F-43m BAs with [Mg_B] = 1.1×10²¹ cm⁻³ (3.12% of B sites), periodically repeated neutral dopants, lattice constants fixed at the undoped r2SCAN values, no SOC
functional: LAK on r2SCAN geometries
remark: not checked against measurements
retained spectral weight (unfolded band, Fermi surface): 61 %
projection of the band onto Mg atoms at the Fermi surface: 3.1 %
band weight on replaced host atom (undoped, at FS): 1.4 %

F-43m ZnTe with [Br_Te] = 1.1×10²¹ cm⁻³ (6.25% of Te sites), periodic dopant array, charge state q = 0, cell fixed to the undoped r2SCAN+rVV10 lattice, no SOC
functional: HSE06 on r2SCAN geometries
remark: not checked against measurements; the band is ill-defined at some k-points
retained spectral weight (unfolded band, Fermi surface): 55 %
projection of the band onto Br atoms at the Fermi surface: 6.1 %
band weight on replaced host atom (undoped, at FS): 2.9 %